Relaxed structures from a DFT study of Co substituting for Si at the Σ5 (210)[001] symmetric tilt grain boundary in fluorite NiSi2

They can include metastable forms and reference structures, such as a clean host or a free molecule. Learned potentials proposed many of the starting structures, and made any amorphous part.

A slab (1 Co, 84 Ni and 167 Si atoms, net moment 1.3 μB), relaxed in r2SCAN with the first 42 atoms held:
252
Lattice="10.7722 0 0 5.3861 12.0437 0 0 0 38.74" pbc="T T F"
Si 4.012 5.509 17.195
Si 6.872 5.541 17.186
Si 9.374 5.605 17.165
Si 12.158 5.59 17.237
Si 12.091 11.531 17.195
Si 6.681 11.626 17.165
Si 9.465 11.612 17.237
Si 14.951 11.562 17.186
Ni 5.518 3.776 17.561
Ni 10.69 3.77 17.592
Ni 7.997 9.792 17.592
Ni 13.597 9.798 17.561
Si 9.658 1.778 18.172
Si 6.965 7.8 18.172
Si 6.601 1.78 18.279
Si 3.908 7.803 18.279
Si 2.777 2.06 18.673
Si 10.856 8.082 18.673
Si 12.164 4.05 19.293
Si 4.039 4.059 19.288
Ni 2.717 5.968 19.281
Si 9.471 10.072 19.293
Si 12.118 10.081 19.288
Ni 10.796 11.989 19.281
Si 9.286 4.133 19.361
Si 6.593 10.155 19.361
Si 6.804 3.947 19.474
Si 14.883 9.969 19.474
Ni 10.624 0.05 19.753
Ni 7.931 6.073 19.753
Si 1.223 1.742 20.458
Si 4.324 1.721 20.476
Ni 6.716 1.801 20.549
Si 9.167 1.834 20.487
Si 12.403 7.743 20.476
Ni 4.023 7.823 20.549
Si 9.302 7.764 20.458
Si 6.474 7.856 20.487
Ni 10.736 3.636 21.116
Ni 8.043 9.658 21.116
Ni 5.267 3.76 21.173
Ni 13.346 9.782 21.173
Si 9.518 1.739 6.508
Si 6.823 7.76 6.507
Si 1.122 2.015 6.762
Si 9.198 8.04 6.764
Ni 8.137 5.954 7.137
Ni 5.445 11.974 7.137
Si 9.697 4.136 7.478
Si 6.623 4.196 7.548
Si 7.005 10.157 7.478
Si 14.701 10.218 7.548
Si 4.1 4.178 7.63
Si 12.178 10.2 7.63
Ni 12.171 4.109 7.698
Ni 9.481 10.133 7.699
Ni 8.036 2.37 8.142
Ni 5.342 8.392 8.142
Ni 2.887 2.254 8.202
Ni 10.965 8.275 8.202
Si 4.14 0.37 8.55
Si 12.218 6.391 8.549
Si 6.696 0.511 8.589
Si 4.003 6.532 8.589
Si 1.441 0.541 8.798
Si 9.408 0.557 8.764
Si 6.715 6.58 8.765
Si 9.52 6.563 8.798
Ni 5.393 4.839 9.513
Ni 10.761 4.782 9.516
Ni 8.069 10.804 9.515
Ni 13.472 10.861 9.513
Si 1.409 3.006 9.841
Si 9.488 9.028 9.841
Si 6.737 3.007 9.899
Si 9.411 2.984 9.894
Si 4.043 9.029 9.899
Si 6.718 9.006 9.893
Si 4.093 2.991 9.951
Si 12.172 9.013 9.951
Ni 5.422 1.168 10.507
Ni 13.502 7.19 10.507
Ni 10.792 1.21 10.558
Ni 8.099 7.232 10.558
Si 4.044 5.434 11.185
Si 6.76 5.442 11.184
Si 9.427 5.427 11.175
Si 12.16 5.429 11.154
Si 6.734 11.448 11.174
Si 9.467 11.451 11.155
Si 12.123 11.456 11.185
Si 14.839 11.464 11.184
Ni 8.085 3.612 11.747
Ni 5.391 9.634 11.746
Ni 2.722 3.621 11.784
Ni 10.802 9.643 11.784
Si 1.362 1.839 12.322
Si 4.071 1.803 12.291
Si 6.747 1.801 12.296
Si 9.443 1.827 12.323
Si 4.054 7.822 12.296
Si 6.749 7.849 12.322
Si 12.15 7.824 12.291
Si 9.441 7.861 12.322
Ni 2.719 0.042 12.957
Ni 8.092 0.036 12.978
Ni 5.399 6.058 12.978
Ni 10.799 6.064 12.957
Si 6.737 4.249 13.523
Si 9.454 4.261 13.517
Si 6.761 10.282 13.516
Si 14.816 10.27 13.523
Si 4.057 4.247 13.581
Si 12.136 4.255 13.565
Si 9.443 10.277 13.565
Si 12.136 10.269 13.581
Ni 5.41 2.419 14.076
Ni 10.777 2.452 14.103
Ni 13.489 8.44 14.076
Ni 8.084 8.473 14.102
Si 1.378 0.691 14.747
Si 9.429 0.666 14.745
Si 6.736 6.688 14.745
Si 9.457 6.713 14.747
Si 6.757 0.647 14.756
Si 4.039 0.672 14.778
Si 4.064 6.668 14.756
Si 12.118 6.694 14.778
Ni 8.098 4.904 15.271
Ni 5.404 10.926 15.271
Ni 2.702 4.897 15.369
Ni 10.781 10.92 15.369
Si 4.08 3.054 15.94
Si 6.773 3.056 15.856
Si 9.422 3.098 15.859
Si 4.08 9.078 15.856
Si 6.729 9.12 15.859
Si 12.159 9.075 15.94
Si 12.105 3.088 15.955
Si 9.412 9.11 15.955
Ni 2.688 1.305 16.555
Ni 8.096 1.273 16.566
Ni 5.403 7.295 16.566
Ni 10.767 7.327 16.555
Si 12.16 5.447 21.508
Si 4 5.647 21.486
Si 9.461 11.474 21.499
Si 12.081 11.672 21.48
Si 9.382 5.47 21.586
Si 6.691 11.494 21.583
Si 6.713 5.463 21.668
Si 14.789 11.486 21.665
Ni 2.714 1.217 22.196
Ni 10.797 7.234 22.195
Ni 8.158 1.229 22.429
Ni 5.462 7.248 22.428
Si 1.353 3.011 22.845
Si 6.72 3.004 22.785
Si 9.437 9.031 22.836
Si 14.8 9.027 22.782
Si 4.018 3.032 22.88
Si 9.463 3.028 22.935
Si 6.766 9.048 22.927
Si 12.095 9.052 22.873
Ni 10.752 10.895 23.342
Ni 8.103 4.83 23.446
Ni 2.674 4.863 23.369
Ni 5.411 10.857 23.438
Si 1.385 0.603 24.015
Si 4.037 0.621 24.004
Si 9.47 6.614 24.014
Si 12.115 6.635 24.009
Si 6.737 0.588 24.08
Si 9.47 0.591 24.116
Si 4.046 6.606 24.085
Si 6.776 6.609 24.112
Ni 5.387 2.39 24.647
Ni 13.465 8.413 24.644
Ni 10.845 2.395 24.698
Ni 8.157 8.409 24.679
Si 4.05 4.21 25.209
Si 6.738 4.174 25.237
Si 12.166 4.218 25.23
Si 6.775 10.219 25.227
Si 12.122 10.239 25.174
Si 14.815 10.203 25.221
Si 9.454 10.256 25.185
Si 9.452 4.19 25.25
Ni 10.8 6.002 25.799
Ni 8.107 12.034 25.788
Ni 5.397 5.97 25.887
Ni 13.467 11.991 25.882
Si 6.761 7.775 26.441
Si 12.14 7.795 26.437
Si 1.388 1.757 26.473
Si 4.081 1.764 26.457
Si 6.729 1.77 26.467
Si 9.438 1.754 26.452
Si 4.045 7.788 26.453
Si 9.463 7.776 26.46
Ni 10.793 9.624 26.947
Ni 8.085 3.542 27.025
Ni 2.755 3.571 27.021
Ni 5.415 9.574 26.98
Si 9.419 5.37 27.589
Si 12.161 5.374 27.587
Si 6.736 11.399 27.58
Si 9.453 11.413 27.583
Si 6.743 5.334 27.7
Si 4.067 5.372 27.717
Si 14.814 11.341 27.688
Si 12.151 11.369 27.696
Ni 5.417 1.139 28.245
Ni 10.772 1.097 28.187
Ni 8.096 7.142 28.195
Ni 13.474 7.173 28.192
Si 1.333 2.906 28.8
Si 6.765 8.935 28.834
Si 9.428 8.96 28.782
Si 12.04 8.979 28.777
Si 4.052 2.928 28.908
Si 9.441 2.887 28.863
Si 4.136 8.996 28.863
Si 6.765 2.951 28.97
Ni 10.78 4.714 29.222
Ni 8.089 10.762 29.231
Ni 5.398 4.725 29.435
Ni 13.475 10.714 29.446
Si 3.99 0.474 30.013
Si 12.006 6.461 29.989
Si 6.819 0.486 30.056
Si 9.498 0.479 30.098
Si 4.145 6.541 30.136
Si 6.799 6.518 30.092
Si 1.228 0.368 30.229
Si 9.33 6.39 30.215
Ni 5.5 8.341 30.545
Ni 10.673 8.27 30.535
Co 13.373 8.306 30.505
Ni 2.569 2.231 30.554
Ni 8.178 2.299 30.634
Si 9.576 4.086 31.191
Si 12.023 4.082 31.186
Si 6.896 10.1 31.194
Si 9.358 10.123 31.166
Si 3.995 4.016 31.268
Si 12.071 10.064 31.386
Ni 13.38 5.877 31.64
Ni 10.77 11.923 31.668
Si 6.518 1.872 32.098
Si 4.131 1.761 32.266
Si 12.053 7.621 32.34

A slab (1 Co, 84 Ni and 167 Si atoms, net moment 0.9 μB), relaxed in r2SCAN with the first 42 atoms held:
252
Lattice="10.7722 0 0 5.3861 12.0437 0 0 0 38.74" pbc="T T F"
Si 4.012 5.509 17.195
Si 6.872 5.541 17.186
Si 9.374 5.605 17.165
Si 12.158 5.59 17.237
Si 12.091 11.531 17.195
Si 6.681 11.626 17.165
Si 9.465 11.612 17.237
Si 14.951 11.562 17.186
Ni 5.518 3.776 17.561
Ni 10.69 3.77 17.592
Ni 7.997 9.792 17.592
Ni 13.597 9.798 17.561
Si 9.658 1.778 18.172
Si 6.965 7.8 18.172
Si 6.601 1.78 18.279
Si 3.908 7.803 18.279
Si 2.777 2.06 18.673
Si 10.856 8.082 18.673
Si 12.164 4.05 19.293
Si 4.039 4.059 19.288
Ni 2.717 5.968 19.281
Si 9.471 10.072 19.293
Si 12.118 10.081 19.288
Ni 10.796 11.989 19.281
Si 9.286 4.133 19.361
Si 6.593 10.155 19.361
Si 6.804 3.947 19.474
Si 14.883 9.969 19.474
Ni 10.624 0.05 19.753
Ni 7.931 6.073 19.753
Si 1.223 1.742 20.458
Si 4.324 1.721 20.476
Ni 6.716 1.801 20.549
Si 9.167 1.834 20.487
Si 12.403 7.743 20.476
Ni 4.023 7.823 20.549
Si 9.302 7.764 20.458
Si 6.474 7.856 20.487
Ni 10.736 3.636 21.116
Ni 8.043 9.658 21.116
Ni 5.267 3.76 21.173
Ni 13.346 9.782 21.173
Si 9.436 1.689 6.457
Si 0.998 2.114 6.823
Si 9.089 7.899 6.769
Ni 5.402 11.992 7.127
Ni 8.218 5.811 7.16
Si 9.793 4.039 7.434
Si 6.578 4.191 7.55
Ni 9.314 9.992 7.645
Si 12.165 10.149 7.628
Si 6.939 10.197 7.59
Si 14.708 10.196 7.564
Si 4.054 4.183 7.654
Ni 12.272 4.165 7.718
Ni 7.998 2.349 8.136
Ni 2.855 2.233 8.204
Ni 10.927 8.274 8.219
Ni 5.353 8.431 8.199
Si 4.126 0.372 8.558
Si 6.652 0.491 8.565
Si 12.22 6.415 8.56
Si 4.034 6.561 8.59
Si 6.726 6.6 8.642
Si 1.432 0.503 8.772
Si 9.382 0.555 8.758
Si 9.514 6.549 8.812
Ni 5.375 4.83 9.51
Ni 10.765 4.761 9.5
Ni 13.447 10.857 9.504
Ni 8.104 10.824 9.555
Si 9.473 9.011 9.85
Si 1.413 2.998 9.855
Si 6.726 3.01 9.893
Si 9.398 2.969 9.876
Si 6.749 9.003 9.893
Si 14.806 9.036 9.912
Si 4.083 2.97 9.951
Si 12.159 9.007 9.964
Ni 5.429 1.173 10.521
Ni 10.789 1.193 10.54
Ni 13.5 7.19 10.507
Ni 8.095 7.216 10.558
Si 12.157 5.422 11.145
Si 4.042 5.432 11.181
Si 6.753 5.444 11.156
Si 9.43 5.417 11.164
Si 6.74 11.45 11.189
Si 9.48 11.46 11.182
Si 12.113 11.451 11.188
Si 14.834 11.454 11.174
Ni 8.087 3.613 11.738
Ni 5.393 9.631 11.745
Ni 2.719 3.616 11.787
Ni 10.796 9.636 11.8
Si 1.356 1.83 12.317
Si 4.072 1.803 12.3
Si 6.755 1.803 12.297
Si 9.44 1.82 12.311
Si 4.051 7.82 12.299
Si 6.748 7.838 12.319
Si 12.153 7.822 12.298
Si 9.435 7.851 12.326
Ni 10.802 6.058 12.95
Ni 2.718 0.047 12.975
Ni 8.093 0.026 12.972
Ni 5.397 6.052 12.973
Si 6.74 4.25 13.512
Si 9.452 4.26 13.512
Si 6.759 10.282 13.519
Si 14.819 10.266 13.524
Si 4.056 4.244 13.578
Si 12.135 4.252 13.565
Si 9.441 10.277 13.575
Si 12.135 10.265 13.588
Ni 5.415 2.42 14.079
Ni 10.771 2.447 14.096
Ni 13.491 8.438 14.082
Ni 8.08 8.472 14.103
Si 9.428 0.661 14.742
Si 6.734 6.685 14.74
Si 9.458 6.711 14.74
Si 6.758 0.643 14.753
Si 1.375 0.693 14.755
Si 4.041 0.676 14.785
Si 4.065 6.664 14.755
Si 12.117 6.691 14.775
Ni 8.098 4.905 15.269
Ni 5.404 10.925 15.275
Ni 2.702 4.895 15.369
Ni 10.781 10.92 15.375
Si 4.08 3.053 15.941
Si 6.775 3.059 15.855
Si 9.42 3.099 15.856
Si 4.08 9.076 15.858
Si 6.728 9.118 15.86
Si 12.16 9.075 15.941
Si 12.102 3.085 15.952
Si 9.412 9.109 15.956
Ni 2.687 1.307 16.559
Ni 8.097 1.273 16.564
Ni 5.403 7.294 16.565
Ni 10.767 7.327 16.552
Si 12.156 5.448 21.508
Si 4.002 5.647 21.49
Si 9.463 11.472 21.504
Si 12.081 11.671 21.484
Si 9.382 5.47 21.586
Si 6.691 11.494 21.584
Si 6.713 5.463 21.667
Si 14.79 11.488 21.664
Ni 2.716 1.212 22.205
Ni 10.791 7.235 22.194
Ni 8.158 1.232 22.425
Ni 5.467 7.251 22.424
Si 1.357 3.012 22.841
Si 6.719 3.005 22.787
Si 9.434 9.033 22.843
Si 14.803 9.027 22.778
Si 4.014 3.034 22.878
Si 9.467 3.029 22.936
Si 6.771 9.049 22.934
Si 12.09 9.053 22.871
Ni 8.104 4.83 23.446
Ni 2.671 4.867 23.366
Ni 5.413 10.858 23.438
Ni 10.75 10.893 23.36
Si 1.392 0.595 24.029
Si 4.034 0.617 24.02
Si 9.468 6.616 24.016
Si 12.113 6.639 24.004
Si 6.732 0.599 24.075
Si 9.477 0.599 24.108
Si 4.045 6.61 24.075
Si 6.781 6.612 24.109
Ni 5.379 2.398 24.65
Ni 13.464 8.412 24.632
Ni 10.858 2.395 24.69
Ni 8.158 8.412 24.695
Si 4.046 4.217 25.199
Si 6.738 4.181 25.235
Si 9.46 4.189 25.247
Si 12.166 4.222 25.229
Si 6.766 10.218 25.238
Si 9.468 10.245 25.216
Si 12.139 10.243 25.175
Si 14.802 10.212 25.21
Ni 10.803 6.005 25.794
Ni 8.109 12.02 25.82
Ni 5.392 5.982 25.868
Ni 13.47 12.01 25.861
Si 9.449 1.758 26.448
Si 4.035 7.799 26.449
Si 6.742 7.786 26.45
Si 12.161 7.789 26.442
Si 1.4 1.77 26.471
Si 4.071 1.774 26.458
Si 6.729 1.771 26.463
Si 9.474 7.778 26.468
Ni 8.092 3.537 27.009
Ni 2.755 3.588 27.021
Ni 5.372 9.593 26.976
Ni 10.851 9.611 26.972
Si 9.414 5.375 27.589
Si 12.161 5.392 27.589
Si 6.732 11.394 27.614
Si 9.468 11.393 27.606
Si 6.749 5.33 27.676
Si 4.082 5.369 27.69
Si 12.156 11.393 27.676
Si 14.818 11.381 27.676
Ni 5.401 1.148 28.233
Ni 10.794 1.13 28.186
Ni 8.072 7.13 28.178
Ni 13.494 7.188 28.23
Si 9.492 8.983 28.712
Si 1.342 2.937 28.812
Si 6.678 8.98 28.765
Si 4.051 2.935 28.905
Si 9.448 2.913 28.863
Si 12.13 8.973 28.892
Si 6.77 2.951 28.962
Si 4.09 8.998 28.973
Ni 10.783 4.756 29.223
Ni 8.094 10.739 29.272
Ni 5.414 4.733 29.43
Ni 13.485 10.765 29.415
Si 3.976 0.482 30.019
Si 6.817 0.512 30.041
Si 12.063 6.514 29.997
Si 4.136 6.554 30.022
Si 9.511 0.486 30.105
Si 6.763 6.462 30.14
Si 1.24 0.376 30.221
Si 9.374 6.359 30.306
Co 8.133 8.34 30.395
Ni 2.575 2.247 30.565
Ni 8.188 2.307 30.633
Ni 5.522 8.349 30.638
Ni 10.682 8.29 30.558
Si 9.587 4.096 31.212
Si 12.036 4.112 31.166
Si 4.045 4.041 31.261
Si 6.849 10.148 31.314
Si 12.138 10.073 31.259
Si 9.36 10.153 31.274
Ni 2.704 5.903 31.624
Ni 10.768 11.924 31.668
Si 6.522 1.878 32.08
Si 3.863 7.879 32.093
Si 12.259 7.804 32.243
Si 4.148 1.786 32.253

A slab (84 Ni and 168 Si atoms), relaxed in r2SCAN with the first 42 atoms held:
252
Lattice="10.7722 0 0 5.3861 12.0437 0 0 0 38.74" pbc="T T F"
Si 4.012 5.509 17.195
Si 6.872 5.541 17.186
Si 9.374 5.605 17.165
Si 12.158 5.59 17.237
Si 12.091 11.531 17.195
Si 6.681 11.626 17.165
Si 9.465 11.612 17.237
Si 14.951 11.562 17.186
Ni 5.518 3.776 17.561
Ni 10.69 3.77 17.592
Ni 7.997 9.792 17.592
Ni 13.597 9.798 17.561
Si 9.658 1.778 18.172
Si 6.965 7.8 18.172
Si 6.601 1.78 18.279
Si 3.908 7.803 18.279
Si 2.777 2.06 18.673
Si 10.856 8.082 18.673
Si 12.164 4.05 19.293
Si 4.039 4.059 19.288
Ni 2.717 5.968 19.281
Si 9.471 10.072 19.293
Si 12.118 10.081 19.288
Ni 10.796 11.989 19.281
Si 9.286 4.133 19.361
Si 6.593 10.155 19.361
Si 6.804 3.947 19.474
Si 14.883 9.969 19.474
Ni 10.624 0.05 19.753
Ni 7.931 6.073 19.753
Si 1.223 1.742 20.458
Si 4.324 1.721 20.476
Ni 6.716 1.801 20.549
Si 9.167 1.834 20.487
Si 12.403 7.743 20.476
Ni 4.023 7.823 20.549
Si 9.302 7.764 20.458
Si 6.474 7.856 20.487
Ni 10.736 3.636 21.116
Ni 8.043 9.658 21.116
Ni 5.267 3.76 21.173
Ni 13.346 9.782 21.173
Si 9.436 1.688 6.457
Si 0.997 2.115 6.822
Si 9.091 7.896 6.769
Ni 5.402 11.992 7.127
Ni 8.219 5.808 7.161
Si 9.798 4.038 7.432
Si 6.575 4.191 7.55
Ni 9.312 9.989 7.644
Si 12.165 10.149 7.628
Si 6.938 10.196 7.59
Si 14.709 10.197 7.565
Si 4.054 4.184 7.655
Ni 12.273 4.165 7.718
Ni 7.998 2.351 8.135
Ni 2.855 2.233 8.205
Ni 10.928 8.274 8.218
Ni 5.352 8.431 8.2
Si 4.126 0.373 8.559
Si 6.652 0.492 8.564
Si 12.22 6.415 8.56
Si 4.034 6.56 8.591
Si 6.727 6.6 8.642
Si 1.433 0.503 8.772
Si 9.383 0.556 8.758
Si 9.515 6.548 8.813
Ni 5.375 4.83 9.511
Ni 10.766 4.761 9.5
Ni 13.447 10.858 9.503
Ni 8.104 10.824 9.553
Si 9.474 9.01 9.85
Si 1.413 2.997 9.856
Si 6.727 3.01 9.893
Si 9.399 2.969 9.876
Si 6.75 9.003 9.894
Si 14.806 9.037 9.913
Si 4.083 2.97 9.951
Si 12.159 9.008 9.963
Ni 5.43 1.174 10.521
Ni 10.79 1.193 10.541
Ni 13.5 7.19 10.507
Ni 8.096 7.216 10.558
Si 12.157 5.422 11.146
Si 4.042 5.432 11.182
Si 6.754 5.444 11.156
Si 9.43 5.417 11.164
Si 6.74 11.45 11.189
Si 9.48 11.46 11.182
Si 12.113 11.451 11.188
Si 14.834 11.454 11.174
Ni 8.088 3.613 11.739
Ni 5.393 9.631 11.745
Ni 2.72 3.616 11.787
Ni 10.797 9.636 11.799
Si 1.356 1.83 12.318
Si 4.072 1.802 12.3
Si 6.755 1.804 12.297
Si 9.44 1.821 12.311
Si 4.052 7.82 12.299
Si 6.749 7.838 12.319
Si 12.153 7.822 12.298
Si 9.436 7.851 12.326
Ni 10.802 6.058 12.95
Ni 2.719 0.047 12.975
Ni 8.094 0.026 12.972
Ni 5.398 6.052 12.973
Si 6.74 4.25 13.512
Si 9.453 4.26 13.512
Si 6.759 10.282 13.519
Si 14.819 10.266 13.524
Si 4.057 4.244 13.578
Si 12.135 4.252 13.565
Si 9.441 10.277 13.575
Si 12.136 10.265 13.588
Ni 5.416 2.42 14.079
Ni 10.771 2.447 14.096
Ni 13.492 8.438 14.082
Ni 8.08 8.472 14.103
Si 9.428 0.661 14.742
Si 6.734 6.685 14.74
Si 9.458 6.711 14.74
Si 6.758 0.643 14.753
Si 1.375 0.692 14.756
Si 4.042 0.676 14.785
Si 4.066 6.664 14.755
Si 12.118 6.691 14.775
Ni 8.098 4.905 15.269
Ni 5.404 10.924 15.275
Ni 2.702 4.895 15.369
Ni 10.782 10.92 15.375
Si 4.081 3.053 15.941
Si 6.775 3.059 15.856
Si 9.42 3.098 15.857
Si 4.08 9.076 15.858
Si 6.728 9.118 15.86
Si 12.16 9.075 15.941
Si 12.103 3.085 15.952
Si 9.412 9.109 15.955
Ni 2.687 1.307 16.559
Ni 8.097 1.273 16.564
Ni 5.403 7.294 16.565
Ni 10.767 7.327 16.552
Si 12.159 5.447 21.513
Si 4.002 5.646 21.488
Si 9.461 11.475 21.493
Si 12.08 11.672 21.476
Si 9.385 5.471 21.585
Si 6.689 11.494 21.585
Si 6.714 5.462 21.666
Si 14.793 11.483 21.668
Ni 2.71 1.213 22.208
Ni 10.796 7.237 22.195
Ni 8.156 1.227 22.423
Ni 5.465 7.247 22.423
Si 1.354 3.015 22.847
Si 6.719 3.001 22.785
Si 9.434 9.033 22.842
Si 14.805 9.026 22.777
Si 4.013 3.034 22.877
Si 9.466 3.023 22.934
Si 6.77 9.046 22.937
Si 12.096 9.054 22.873
Ni 10.751 10.899 23.335
Ni 8.108 4.825 23.439
Ni 2.676 4.869 23.376
Ni 5.415 10.853 23.445
Si 1.387 0.596 24.035
Si 4.032 0.614 24.018
Si 9.468 6.614 24.011
Si 12.116 6.641 24.009
Si 6.735 0.595 24.075
Si 9.475 0.594 24.106
Si 4.056 6.611 24.085
Si 6.785 6.607 24.105
Ni 5.376 2.394 24.645
Ni 13.475 8.417 24.641
Ni 10.846 2.392 24.697
Ni 8.155 8.402 24.695
Si 4.048 4.215 25.213
Si 6.743 4.17 25.228
Si 9.45 4.188 25.248
Si 12.155 4.219 25.225
Si 6.77 10.209 25.249
Si 12.133 10.248 25.161
Si 14.827 10.202 25.238
Si 9.462 10.252 25.185
Ni 10.796 6.001 25.789
Ni 8.109 12.018 25.821
Ni 5.422 5.977 25.876
Ni 13.478 12.002 25.863
Si 4.065 7.798 26.444
Si 12.151 7.789 26.427
Si 1.388 1.758 26.476
Si 4.062 1.774 26.453
Si 6.725 1.769 26.458
Si 9.442 1.754 26.458
Si 6.766 7.775 26.469
Si 9.467 7.775 26.476
Ni 10.825 9.627 26.928
Ni 8.079 3.532 27.012
Ni 2.724 3.58 27.025
Ni 5.42 9.576 27.025
Si 9.408 5.367 27.577
Si 12.132 5.388 27.596
Si 6.735 11.409 27.621
Si 9.459 11.39 27.613
Si 6.75 5.333 27.712
Si 4.079 5.352 27.67
Si 12.144 11.39 27.657
Si 14.828 11.364 27.675
Ni 10.782 1.135 28.206
Ni 5.4 1.153 28.221
Ni 8.096 7.137 28.236
Ni 13.513 7.166 28.182
Si 9.414 8.995 28.705
Si 12.078 2.969 28.828
Si 12.141 8.958 28.784
Si 4.038 2.936 28.899
Si 9.424 2.925 28.871
Si 6.734 8.91 28.896
Si 4.075 8.976 28.944
Si 6.753 2.962 28.979
Ni 10.736 4.802 29.276
Ni 8.087 10.74 29.293
Ni 5.374 4.742 29.431
Ni 13.472 10.743 29.393
Si 3.948 0.512 29.986
Si 6.811 0.497 30.019
Si 4.071 6.549 30.031
Si 12.136 6.49 29.954
Si 9.479 0.468 30.1
Si 6.759 6.516 30.122
Si 1.231 0.381 30.213
Ni 10.682 8.211 30.33
Si 9.165 6.329 30.534
Ni 2.557 2.268 30.556
Ni 8.172 2.286 30.638
Ni 5.422 8.326 30.656
Si 9.592 4.029 31.233
Si 12.017 4.11 31.196
Si 6.829 10.114 31.198
Si 12.104 10.057 31.194
Si 4.031 4.032 31.272
Si 9.341 10.02 31.293
Ni 10.728 11.865 31.597
Ni 2.66 5.879 31.676
Si 6.51 1.794 32.084
Si 4.131 1.733 32.228
Si 3.901 7.696 32.227
Si 12.144 7.818 32.183
Si 9.707 7.833 32.451
